Computed values

amorphous In-Ga-O with In:Ga = 2:1, O atom (of a hydroxyl; neighbours In at 2.10 Å (which has 6 O), In at 2.17 Å (5 O); H at 0.966 Å; 0.97 Å from the defect) at interstitial H (charge -1; as a hydroxyl; nearest metals In at 2.4 Å, In at 2.5 Å, In at 2.6 Å, Ga at 2.8 Å and In at 3.1 Å) by HSE06 ΔSCF on r2SCAN geometries (remark: a learned potential made the glass; the structure isn't a minimum in HSE06; it may ionize in a larger cell; metals trap two of the electrons, and in HSE06 such forms are almost never as stable as charge +1; without the cell's charged background, about 0.2 eV higher per unit of positive charge) => O 1s chemical shift in binding energy, referenced to the average of all O sites in the defect-free film 0.15 eV
amorphous Ga-Zn oxide (Ga:Zn = 2:1), O atom (neighbours Ga at 1.89 Å (which has 4 O), Ga at 1.91 Å (4 O), Ga at 1.96 Å (5 O); 2.47 Å from the defect) at an O vacancy (charge +2; the missing O was bonded to 3 Ga; nearest metals Ga at 2.2 Å, Ga at 2.2 Å, Ga at 2.8 Å, Ga at 3.3 Å and Zn at 3.4 Å) by r2SCAN ΔSCF (remark: not checked against measurements; a learned potential made the glass; includes a lasting rearrangement of the glass; without the cell's charged background, about 0.2 eV higher per unit of positive charge) => O 1s chemical shift in binding energy, referenced to the average of all O sites in the defect-free film 0.18 eV
HfZrO4 [Pc], Si on Hf's site next to interstitial O, polar orthorhombic phase, Hf and Zr in alternate (001) planes, charge +2, on the O site with 2 Hf at 2.13 to 2.25 Å and 2 Zr at 2.13 to 2.26 Å, atom: O with 1 O at 1.47 Å, 1 Si at 1.74 Å, 1 Zr at 2.44 Å and 1 Hf at 2.89 Å, part of the defect by PBEsol ΔSCF on r2SCAN geometries (remark: such values missed their lab check) => O 1s BE shift referenced to the mean over O sites in the pristine host 3.27 eV
low-density a-InGaZnO₄ (ρ = 5.24 g/cm³), O atom (of those within 4 Å) whose 1s level changes most at an O vacancy (charge 0) by HSE06 ΔSCF on r2SCAN geometries (remark: not checked against measurements; a learned potential made the glass; some sites aren't minima in HSE06; some sites include a lasting rearrangement of the glass) => O 1s core-level shift (CLS) averaged over 32 sites and referenced to the mean O binding energy in the defect-free film 0.07 eV, minimum ΔEB(O 1s) over 32 sites, referenced to the mean for O in the defect-free film -0.81 eV, O 1s binding energy minus its mean over O atoms in the defect-free film, highest of 32 sites 0.95 eV, 1-standard-deviation spread of the O 1s XPS chemical shift over 32 sites 0.46 eV, ΔBE(O 1s) vs. the defect-free film's O mean, avg. of the 4 sites bonded to 1 Ga + 2 Zn 0.42 eV, ΔBE(O 1s) vs. the defect-free film's O mean, avg. of the 3 sites bonded to 1 Ga + 3 Zn 0.64 eV
amorphous In-Ga-Zn oxide (In:Ga:Zn = 3:1:2), O atom (neighbours Zn at 1.93 Å (which has 5 O), In at 2.10 Å (6 O), In at 2.16 Å (5 O), In at 2.21 Å (5 O)), defect-free, quenched sample 3 by LAK ΔSCF on r2SCAN geometries (remark: not checked against measurements; a learned potential made the glass) => O 1s chemical shift in binding energy, referenced to the average of all O sites in the defect-free film -0.33 eV
amorphous Al2O3 on amorphous InGaZn4O7, O atom (bonded to 1 Al at 1.84 Å, 1 Zn at 2.04 Å and 2 In at 2.23 to 2.49 Å; 3.9 Å from the defect's centre; 0.2 Å into the amorphous InGaZn4O7 from the interface) at an O vacancy with added 2 F (charge 0; 0.9 Å into the amorphous Al2O3 from the interface) in a stack by r2SCAN ΔSCF on HSE06 geometries (remark: atoms' shifts narrowly missed their lab check; one small model of the interface) => O 1s XPS peak shift toward higher binding energy from the average position inside the amorphous InGaZn₄O₇ before the defect is introduced 0.38 eV
amorphous In-Ga-O with In:Ga = 1:1, O atom (of a hydroxyl; neighbours Ga at 1.92 Å (which has 5 O), In at 2.21 Å (4 O), In at 2.65 Å (7 O); H at 1.013 Å; 1.01 Å from the defect) at interstitial H (charge -1; as a hydroxyl; nearest metals Ga at 2.3 Å, In at 2.5 Å, In at 2.7 Å, In at 2.7 Å and In at 2.9 Å) by LAK ΔSCF on r2SCAN geometries (remark: a learned potential made the glass; metals trap two of the electrons, and in HSE06 such forms are almost never as stable as charge +1; without the cell's charged background, about 0.2 eV higher per unit of positive charge) => O 1s chemical shift in binding energy, referenced to the average of all O sites in the defect-free film 0.37 eV
α-quartz SiO₂ [P3₂21], arsenic substitutional on silicon (As_Si), charge -1, atom: O with 1 Si at 1.61 Å and 1 As at 1.83 Å, 1.8 Å from the defect by r2SCAN ΔSCF (remark: such values missed their lab check) => O 1s core-electron binding energy shift (ΔCEBE) relative to the pristine lattice -2.13 eV, initial-state contribution to the O 1s core-level shift relative to the perfect crystal -1.45 eV, core-hole screening component of the oxygen 1s XPS chemical shift vs. the defect-free crystal -0.68 eV
SiO₂ on polar 4H-SiC surfaces, O atom (bonded to 2 Si at 1.63 to 1.64 Å with an angle of 148°; 5.5 Å into the amorphous SiO2 from the interface at the Si face (0001) of 4H-SiC) in a stack by HSE06 ΔSCF (remark: atoms' shifts narrowly missed their lab check; one small model of the interface) => EB − ⟨EB⟩ for O 1s (average taken inside the amorphous SiO₂) 0.11 eV
amorphous In-Ga-O with In:Ga = 1:5, O atom (of a hydroxyl; neighbours Ga at 1.98 Å (which has 5 O), In at 2.29 Å (5 O), In at 2.57 Å (4 O); H at 0.976 Å; 0.98 Å from the defect) at interstitial H (charge -1; as a hydroxyl; nearest metals Ga at 2.6 Å, Ga at 2.6 Å, In at 2.8 Å, Ga at 3.1 Å and Ga at 3.1 Å) by HSE06 ΔSCF on r2SCAN geometries (remark: a learned potential made the glass; metals trap two of the electrons, and in HSE06 such forms are almost never as stable as charge +1; without the cell's charged background, about 0.2 eV higher per unit of positive charge) => O 1s chemical shift in binding energy, referenced to the average of all O sites in the defect-free film 0.24 eV
amorphous indium gallium zinc oxide with an atomic ratio of In:Ga:Zn = 1:2:1, O atom (neighbours Ga at 1.86 Å (which has 4 O), Zn at 1.99 Å (4 O), In at 2.24 Å (5 O)), defect-free, melt-quenched sample 3 by LAK ΔSCF on r2SCAN geometries (remark: not checked against measurements; a learned potential made the glass) => O 1s chemical shift in binding energy, referenced to the average of all O sites in the defect-free film 0.10 eV
amorphous In-Ga-Zn oxide (In:Ga:Zn = 2:1:1), O atom (neighbours Ga at 1.90 Å (which has 6 O), Zn at 2.02 Å (4 O), In at 2.12 Å (5 O), In at 2.29 Å (6 O)), defect-free, quenched sample 3 by LAK ΔSCF on r2SCAN geometries (remark: not checked against measurements; a learned potential made the glass) => O 1s chemical shift in binding energy, referenced to the average of all O sites in the defect-free film 0.15 eV